Calculated properties

formula	space group	method	result
orthorhombic BaIn2Te4	Ama2	r2SCAN+rVV10	m*_DOS,e 0.50 m₀; electron effective mass in the lightest direction 0.33 m₀; maximum directional electron effective mass 1.08 m₀; energy of the next band above the CBM at the same k-point, relative to the CBM 1.12 eV; m*_DOS,h 1.89 m₀; effective hole mass mh* along the direction of smallest mass 0.57 m₀
tetragonal MnBr2	I-42d	r2SCAN+U+rVV10	m*_DOS,e 0.46 m₀; minimum CB to CB+1 separation ΔE_min around the CBM 0.28 eV; electron effective mass in the lightest direction 0.47 m₀; maximum directional electron effective mass 0.51 m₀; energy of the next band above the CBM at the same k-point, relative to the CBM 0.36 eV; m*_DOS,h 11.01 m₀
orthorhombic La3GaO6	Cmc2_1	DFT-r2SCAN	m*_DOS,e 0.68 m₀; electron effective mass in the lightest direction 0.63 m₀; maximum directional electron effective mass 0.85 m₀; energy of the next band above the CBM at the same k-point, relative to the CBM 0.70 eV; m*_DOS,h 8.03 m₀; effective hole mass mh* along the direction of smallest mass 2.08 m₀
triclinic NbSe2S2	P-1	r2SCAN+rVV10	m*_DOS,e 0.81 m₀; electron effective mass in the lightest direction 0.28 m₀; maximum directional electron effective mass 2.07 m₀; energy of the next band above the CBM at the same k-point, relative to the CBM 0.73 eV; m*_DOS,h 1.64 m₀; effective hole mass mh* along the direction of smallest mass 0.45 m₀
BaPb4S5	I4/m	r2SCAN+rVV10	m*_DOS,e 1.05 m₀; electron effective mass in the lightest direction 0.19 m₀; maximum directional electron effective mass 0.52 m₀; energy of the next band above the CBM at the same k-point, relative to the CBM 0.77 eV; m*_DOS,h 2.15 m₀; effective hole mass mh* along the direction of smallest mass 0.27 m₀
calcite-type InBO3	-	DFT-r2SCAN	m*_DOS,e 0.46 m₀; electron effective mass in the lightest direction 0.40 m₀; maximum directional electron effective mass 0.64 m₀; energy of the next band above the CBM at the same k-point, relative to the CBM 3.56 eV; m*_DOS,h 6.50 m₀; effective hole mass mh* along the direction of smallest mass 1.38 m₀
InCrGeS4	P2/m	DFT-r2SCAN	m*_DOS,e 2.23 m₀; electron effective mass in the lightest direction 0.67 m₀; maximum directional electron effective mass 31.06 m₀; energy of the next band above the CBM at the same k-point, relative to the CBM 0.50 eV; m*_DOS,h 0.94 m₀; effective hole mass mh* along the direction of smallest mass 0.21 m₀
SrPtBr6	R-3m	r2SCAN+rVV10	m*_DOS,e 1.91 m₀; electron effective mass in the lightest direction 0.28 m₀; maximum directional electron effective mass 0.33 m₀; energy of the next band above the CBM at the same k-point, relative to the CBM 0.00 eV; m*_DOS,h 1.88 m₀; effective hole mass mh* along the direction of smallest mass 1.72 m₀
trigonal CaCd2P2	P-3m1	DFT-r2SCAN	m*_DOS,e 0.18 m₀; electron effective mass in the lightest direction 0.15 m₀; maximum directional electron effective mass 0.39 m₀; energy of the next band above the CBM at the same k-point, relative to the CBM 0.14 eV; m*_DOS,h 0.92 m₀; effective hole mass mh* along the direction of smallest mass 0.44 m₀
monoclinic Cd2ZnTeO6	P2_1/c	r2SCAN+rVV10	m*_DOS,e 0.23 m₀; electron effective mass in the lightest direction 0.23 m₀; maximum directional electron effective mass 0.24 m₀; energy of the next band above the CBM at the same k-point, relative to the CBM 3.09 eV; m*_DOS,h 5.17 m₀; effective hole mass mh* along the direction of smallest mass 2.60 m₀
orthorhombic GaTeCl	Pnnm	DFT-r2SCAN	m*_DOS,e 1.428 m₀; electron effective mass in the lightest direction 0.20 m₀; maximum directional electron effective mass 4.203 m₀; energy of the next band above the CBM at the same k-point, relative to the CBM 0.12 eV; m*_DOS,h 0.845 m₀; effective hole mass mh* along the direction of smallest mass 0.207 m₀
triclinic La2Cd3Sn3O12	P1	DFT-r2SCAN	m*_DOS,e 0.30 m₀; electron effective mass in the lightest direction 0.30 m₀; maximum directional electron effective mass 0.32 m₀; energy of the next band above the CBM at the same k-point, relative to the CBM 2.95 eV; m*_DOS,h 3.02 m₀; effective hole mass mh* along the direction of smallest mass 1.02 m₀
tetragonal ThNI	P4/nmm	r2SCAN+rVV10	m*_DOS,e 1.06 m₀; electron effective mass in the lightest direction 0.56 m₀; maximum directional electron effective mass 6.13 m₀; energy of the next band above the CBM at the same k-point, relative to the CBM 0.64 eV; m*_DOS,h 5.02 m₀; effective hole mass mh* along the direction of smallest mass 0.89 m₀
tetragonal zircon BiVO4	I4_1/amd	DFT-r2SCAN	m*_DOS,e 6.38 m₀; electron effective mass in the lightest direction 0.56 m₀; maximum directional electron effective mass 5.88 m₀; energy of the next band above the CBM at the same k-point, relative to the CBM 0.81 eV; m*_DOS,h 1.68 m₀; effective hole mass mh* along the direction of smallest mass 0.42 m₀
orthorhombic SrCaSi	Pnma	r2SCAN+rVV10	m*_DOS,e 0.38 m₀; electron effective mass in the lightest direction 0.12 m₀; maximum directional electron effective mass 0.79 m₀; energy of the next band above the CBM at the same k-point, relative to the CBM 0.82 eV; m*_DOS,h 1.91 m₀; effective hole mass mh* along the direction of smallest mass 0.43 m₀
delafossite CuGaO2	R-3m	DFT-r2SCAN	m*_DOS,e 0.50 m₀; electron effective mass in the lightest direction 0.40 m₀; maximum directional electron effective mass 0.57 m₀; energy of the next band above the CBM at the same k-point, relative to the CBM 4.21 eV; m*_DOS,h 14.12 m₀; effective hole mass mh* along the direction of smallest mass 1.60 m₀